We ran r2SCAN+rVV10 on the reaction As-Se + NH3 → As-NH2 + H-Se of one molecule with one As-Se bond in amorphous phase of As₂Se₃ (at one 2.43 Å bond picked for a low transition state and for a low product, with the attacked As bonded to 3 Se, and the leaving Se to 2 As at an angle of 91° to the bond, in the product) (remark: a learned potential made the glass) and found that its distance between the attacked As and the leaving Se is 3.62 Å, its internuclear distance r between the attacked arsenic and the nitrogen of the attacking molecule is 1.86 Å, its distance of the transferred hydrogen atom from the molecule's nitrogen atom is 4.23 Å and its distance between the leaving Se and the transferred H is 1.48 Å.